DFT results

| Crystal | System | Theory | Cell parameter a [Å] | Average nearest-neighbor distance [Å] | Separation of the outermost nuclei along the surface normal [Å] | Mean separation ⟨d⟩ between bromine and its 3 closest neighbors [Å] |
|---|---|---|---|---|---|---|
| lead bromide | isolated sheet | DFT-LDA | 4.293 | 2.990 | 3.345 | 2.990 |